Simulation summary

According to DFT-LDA, ilmenite-type magnesium metastannate (remark: doubtful: it includes the strain energy of another functional's geometry) has a formation energy of -2.42 eV per atom.
At the DFT (PBE) level, a neutral vacant gold site (Va_Au) in hexagonal Au1 Cu3 (space group P6̄m2) (36-site supercell, μ_Au at the Au-rich limit) (remark: doubtful: it includes the strain energy of another functional's geometry) shows a formation energy of -0.30 eV.
At the DFT-LDA level, rutile titania shows a calculated widest gap near the Fermi level of 1.728 eV and a calculated gap between filled and empty levels of 1.728 eV. As measured, it has a band gap of 3.0 eV (rutile, bulk).
According to MACE-MPA-0 (machine-learned potential), tetragonal Co1 Cu2 Ni2 (space group I4/mmm) has a volume of 11.4 Å³ per atom.
According to DFT (PBEsol), TiMn₂ Laves phase has a lattice constant a of 4.674 Å and a lattice constant c of 7.715 Å. In the lab, it shows a = 4.81, c = 7.88 Å (MgZn2 type (C14)).
At the DFT-LDA level, the (111) surface of W (space group Im-3m) (12.9 Å film) shows a density of states within about 0.2 eV of the Fermi level of 0.616 states/eV per atom.
According to r2SCAN+D3(BJ), rhombohedral Sb2 Se1 Te2 (space group R3m) has a lattice constant a of 4.199 Å and a lattice constant c of 30.05 Å.
According to SevenNet-0 (machine-learned potential), a (100)-oriented tetragonal Ag2 Si2 Sr1 surface (space group I4/mmm) (8.6 Å thick) has a surface energy of 0.70 J/m².